Computed values

At the r2SCAN-D4/SMD//B3LYP-D4 level, the aqueous oxidation of the Si-H bond of SiH-H on an edge of a ten-atom cage cut from silicon and capped with H, as on a (100) face (a cluster model of silicon) by H2O2 with F⁻ (microsolvated by 3 additional waters, 1 M etchant with its components preassociated, oxidation via a stepwise route) (remark: this method missed its lab check; the change with temperature is unreliable) shows a log10 of the Eyring rate per bond in s⁻¹ (80 °C, 1 mol/L of preassociated etchant) of 0.0.

At the ωB97M-V/C-PCM//B3LYP-D4 level, the cleavage of the Si–Si bond in the Si cluster model SiH(SiH3)2-SiH3 by aqueous HF2⁻ (6 additional explicit water molecules, 1 M etchant, associative mechanism) (remark: this method missed its lab check; the change with temperature is unreliable; rough, as its top isn't a saddle) shows a log10 of the Eyring rate per bond in s⁻¹ (80 °C, 1 mol/L of etchant) of -7.4.

At the LC-ωPBE-D3(BJ)/SMD//B3LYP-D4 level, the aqueous cleavage of the Si-O bond of SiF2-O in the ring SiF2O(SiH2O) (a cluster model of strained SiO2) by F⁻ (3 additional explicit water molecules, 1 M etchant, associative mechanism) (remark: this method missed its lab check; the change with temperature is unreliable; rough, as its top isn't a saddle) shows a log10 of the Eyring rate per bond in s⁻¹ (80 °C, 1 mol/L of etchant) of 6.0.

According to r2SCAN-D4/SMD//B3LYP-D4, acidic Ge–N hydrolysis of GeF3-NH2 (oxidized Ge nitride surface cluster) with H3O⁺(aq) (3 additional explicit water molecules, 1 M etchant, associative mechanism) (remark: this method missed its lab check; the change with temperature is unreliable) has a log10 of the Eyring rate per bond in s⁻¹ (80 °C, 1 mol/L of etchant) of -2.0 and a log10 of the Eyring rate per bond in s⁻¹ (160 °C, 1 mol/L of etchant) of 0.8.

According to r2SCAN-D4/SMD//B3LYP-D4, the aqueous-phase reaction of HF plus HCl with the low-k SiCOH model cluster Si(CH3)(OH)2–OSi(OH)3 that breaks the Si–O bond (3 extra explicit H2O, [preassociated etchant] = 1 M, associative mechanism) (remark: this method missed its lab check; the change with temperature is unreliable) has a log10 of the Eyring rate per bond in s⁻¹ (80 °C, 1 mol/L of preassociated etchant) of 5.1.

According to r2SCAN-D4/SMD//B3LYP-D4, the attack of HCl on Sn(CH3)(OH)2-OSn(OH)2CH3 (a cluster representing a tin-oxo resist) that breaks the Sn–O bond in water (reactants plus 3 explicit H2O, preformed etchant complex conc. 1 M, incoming group attaches to the metal first) (remark: this method missed its lab check; the change with temperature is unreliable; the vibrations don't confirm a saddle; the metal has fewer neighbors than in many solids, so may react far more easily than its film; the metal may hold too few waters; ωB97M-V's barriers on metals are below measured ones; forms with a further bridge, which can be much lower, were left out) has a log10 of the Eyring rate per bond in s⁻¹ (80 °C, 1 mol/L of preassociated etchant) of 10.1.

According to PBE0-D3(BJ)/SMD//B3LYP-D4, the Si(SiH3)3-H + H2O2 reaction (aqueous Si-H oxidation, cluster model of Si) (reactants plus 2 explicit H2O, etchant conc. 1 M, multistep oxidative route) (remark: this method missed its lab check; the change with temperature is unreliable) has a log10 of the Eyring rate per bond in s⁻¹ (80 °C, 1 mol/L of etchant) of -7.7.

At the ωB97M-V/C-PCM//B3LYP-D4 level, the aqueous cleavage of the Ge-O bond of Ge(GeH3)2(OH)-OGeH3 (a cluster model of germanium's native oxide) by H3PO4 (3 further explicit waters, etchant at 1 mol/L, associative path) (remark: this method missed its lab check; the change with temperature is unreliable) shows a log10 of the Eyring rate per bond in s⁻¹ (80 °C, 1 mol/L of etchant) of 0.9 and a log10 of the Eyring rate per bond in s⁻¹ (160 °C, 1 mol/L of etchant) of 1.1.

At the ωB97M-V/C-PCM//B3LYP-D4 level, the aqueous scission of the germanium–oxygen bond in GeF3-OGe(OH)3 (a molecular model for GeO2) by HF in the presence of H3O⁺ (3 extra explicit H2O, [preassociated etchant] = 1 M, associative mechanism) (remark: this method missed its lab check; the change with temperature is unreliable) shows a log10 of the Eyring rate per bond in s⁻¹ (80 °C, 1 mol/L of preassociated etchant) of 4.0.

At the ωB97M-V/C-PCM//B3LYP-D4 level, the aqueous cleavage of the Si-P bond of SiF3-PH2 (a cluster model of phosphorus-doped silicon) by HF2⁻ (3 further explicit waters, etchant at 1 mol/L, associative path) (remark: this method missed its lab check; the change with temperature is unreliable; rough, as its top isn't a saddle) shows a log10 of the Eyring rate per bond in s⁻¹ (80 °C, 1 mol/L of etchant) of 5.8.

At the PBE0-D3(BJ)/SMD//B3LYP-D4 level, F⁻-mediated splitting of SiH(GeH3)2-OH (SiGe model cluster) at its Si–O bond under aqueous conditions (3 additional explicit water molecules, 1 M etchant, associative mechanism) (remark: this method missed its lab check; the change with temperature is unreliable; rough, as its top isn't a saddle) shows a log10 of the Eyring rate per bond in s⁻¹ (80 °C, 1 mol/L of etchant) of -2.1.

At the r2SCAN-D4/SMD//B3LYP-D4 level, the cleavage of the Ti–O bond by H3PO4 in water for the Ti(OH)2F-OTi(OH)3 cluster model of TiO2 (3 additional explicit water molecules, 1 M etchant, pathway in which the metal first binds the incoming group) (remark: this method missed its lab check; the change with temperature is unreliable; the vibrations don't confirm a saddle; the metal has fewer neighbors than in many solids, so may react far more easily than its film; the metal may hold too few waters; ωB97M-V's barriers on metals are below measured ones; forms with a further bridge, which can be much lower, were left out) shows a log10 of the Eyring rate per bond in s⁻¹ (80 °C, 1 mol/L of etchant) of 5.8 and a log10 of the Eyring rate per bond in s⁻¹ (160 °C, 1 mol/L of etchant) of 6.9.

According to LC-ωPBE-D3(BJ)/SMD//B3LYP-D4, the aqueous cleavage of the Si-Ge bond of SiH2-Ge on an edge of a ten-atom cage cut from silicon and capped with H, as on a (100) face, with Si elsewhere (a cluster model of SiGe) by HF (3 further explicit waters, etchant at 1 mol/L, associative path) (remark: this method missed its lab check; the change with temperature is unreliable; rough, as its top isn't a saddle; ωB97M-V's barriers for Ge and SiGe are far above those from measured etch rates) has a log10 of the Eyring rate per bond in s⁻¹ (80 °C, 1 mol/L of etchant) of -6.6.

According to LC-ωPBE-D3(BJ)/SMD//B3LYP-D4, the cleavage of the Ga–O bond by HCl in water for the GaCl2(H2O)-OGa(OH)2(H2O) cluster model of Ga2O3 (reactants plus 3 explicit H2O, preformed etchant complex conc. 1 M, incoming group attaches to the metal first) (remark: this method missed its lab check; the change with temperature is unreliable; the metal has fewer neighbors than in many solids, so may react far more easily than its film; the metal may hold too few waters; ωB97M-V's barriers on metals are below measured ones; forms with a further bridge, which can be much lower, were left out) has a log10 of the Eyring rate per bond in s⁻¹ (80 °C, 1 mol/L of preassociated etchant) of 6.9.

According to PBE0-D3(BJ)/SMD//B3LYP-D4, the aqueous cleavage of the Si-Sb bond of Si(OH)3-SbH2 (a cluster model of antimony-doped silicon) by water (extra explicit H2O: 3, medium: pure water, mechanism: associative) (remark: this method missed its lab check; the change with temperature is unreliable) has a log10 of the Eyring rate per bond in s⁻¹ (80 °C, in pure water) of 2.4 and a log10 of the Eyring rate per bond in s⁻¹ (160 °C, in pure water) of 2.9.

At the ωB97M-V/C-PCM//B3LYP-D4 level, Si–Si bond cleavage in the silicon cluster model SiH2F-SiH3 by HF2⁻ in the presence of NH4⁺ in aqueous solution (3 extra explicit H2O, [preassociated etchant] = 1 M, associative mechanism) (remark: this method missed its lab check; the change with temperature is unreliable) shows a log10 of the Eyring rate per bond in s⁻¹ (80 °C, 1 mol/L of preassociated etchant) of 0.3.

At the LC-ωPBE-D3(BJ)/SMD//B3LYP-D4 level, the HF-mediated cleavage, with HCl, of the Si–N bond in the SiO_xN_y cluster Si(OSiH3)2(NH2)–NHSiH3 in aqueous solution (3 extra explicit H2O, [preassociated etchant] = 1 M, associative mechanism) (remark: this method missed its lab check; the change with temperature is unreliable; probably overstates the barrier, as another protonated group would leave first; another path, with a much lower barrier, may be taken instead; ωB97M-V's Si-N barriers are far below those from measured etch rates) shows a log10 of the Eyring rate per bond in s⁻¹ (80 °C, 1 mol/L of preassociated etchant) of 7.3.

According to PBE0-D3(BJ)/SMD//B3LYP-D4, F⁻-induced Si–N bond scission in Si(OH)3-NHSiH3 (a cluster representing silicon nitride) in water (4 additional explicit water molecules, 1 M etchant, associative mechanism) (remark: this method missed its lab check; the change with temperature is unreliable; ωB97M-V's Si-N barriers are far below those from measured etch rates) has a log10 of the Eyring rate per bond in s⁻¹ (80 °C, 1 mol/L of etchant) of 2.9.

According to LC-ωPBE-D3(BJ)/SMD//B3LYP-D4, Si–Ge bond oxidation in SiH2(GeH3)-GeH3 (SiGe cluster model) by aqueous H2O2 (reactants plus 6 explicit H2O, etchant conc. 1 M, multistep oxidative route) (remark: this method missed its lab check; the change with temperature is unreliable; ωB97M-V's barriers for Ge and SiGe are far above those from measured etch rates) has a log10 of the Eyring rate per bond in s⁻¹ (80 °C, 1 mol/L of etchant) of -10.0.

According to PBE0-D3(BJ)/SMD//B3LYP-D4, breaking of the Si-O bond in Si(OH)3-OAl(OH)3⁻ by OH⁻ in aqueous solution, with the anion as a cluster model of a silicate of Al (3 additional explicit water molecules, 1 M etchant, associative mechanism) (remark: this method missed its lab check; continuum solvation is poor at so high a charge; the metal has fewer neighbors than in many solids, so may react far more easily than its film; the metal may hold too few waters; forms with a further bridge, which can be much lower, were left out) has a log10 of the Eyring rate per bond in s⁻¹ (25 °C, 1 mol/L of etchant) of -0.4.

At the PBE0-D3(BJ)/SMD//B3LYP-D4 level, the cleavage of the Si–Si bond in the Si cluster model SiH2(SiH3)-SiH3 by aqueous OH⁻ (1 extra explicit H2O, etchant concentration 1 mol/L, stepwise via adduct) (remark: this method missed its lab check; the change with temperature is unreliable; the vibrations don't confirm a saddle; with so few waters the barrier may be far off) shows a log10 of the Eyring rate per bond in s⁻¹ (80 °C, 1 mol/L of etchant) of 6.2.

According to PBE0-D3(BJ)/SMD//B3LYP-D4, the aqueous cleavage of the Al-N bond of Al(OH)2(H2O)-NHAl(OH)2(H2O) (a cluster model of AlN) by NH2OH (by its O) (3 additional explicit water molecules, 1 M etchant, pathway in which the metal first binds the incoming group) (remark: this method missed its lab check; the metal has fewer neighbors than in many solids, so may react far more easily than its film; the metal may hold too few waters; ωB97M-V's barriers on metals are below measured ones; forms with a further bridge, which can be much lower, were left out) has a log10 of the Eyring rate per bond in s⁻¹ (25 °C, 1 mol/L of etchant) of 1.2.

According to PBE0-D3(BJ)/SMD//B3LYP-D4, Si–Ge bond oxidation by aqueous H2O2/HCl in the SiH(GeH3)2-GeH3 cluster model of SiGe (concerted oxidation pathway, 3 extra explicit waters, 1 mol L⁻¹ pre-associated etchant) (remark: this method missed its lab check; the change with temperature is unreliable; another saddle is lower in this method; ωB97M-V's barriers for Ge and SiGe are far above those from measured etch rates) has a log10 of the Eyring rate per bond in s⁻¹ (80 °C, 1 mol/L of preassociated etchant) of -8.4.

At the LC-ωPBE-D3(BJ)/SMD//B3LYP-D4 level, the solution-phase oxidation by ClO⁻ of the Ge–Si linkage in Ge(OH)3–SiH3 (a cluster mimicking SiGe, with water as solvent) (reactants plus 3 explicit H2O, etchant conc. 1 M, multistep oxidative route) (remark: this method missed its lab check; the change with temperature is unreliable; only the oxidant's O transfer was searched, and its Cl transfer may be much faster; ωB97M-V's barriers for Ge and SiGe are far above those from measured etch rates) shows a log10 of the Eyring rate per bond in s⁻¹ (80 °C, 1 mol/L of etchant) of 4.9.